Computed values

When CaGaPdSr (Amm2) is calculated with PET-OMat-S (machine-learned potential) (remark: without LO-TO splitting), the top zone-centre optical mode is 183 cm^-1.
When BiIn₂Ni₂ (P3m1) is calculated with r²SCAN (remark: without LO-TO splitting), the top zone-centre optical mode is 202 cm^-1.
We ran PET-OMat-S (machine-learned potential) on NiRh₃ (Pmmm) (remark: without LO-TO splitting) and found that its top zone-centre optical mode is 232 cm^-1.
When O₄WZn₂ (C2/c) is calculated with GGA-PBEsol (remark: without LO-TO splitting), the top zone-centre optical mode is 855 cm^-1.